DFT results

With SevenNet-0 (machine-learned potential), we obtain for TiHfGe2Si2 in C2 an average volume per atom of 16 Å³/atom.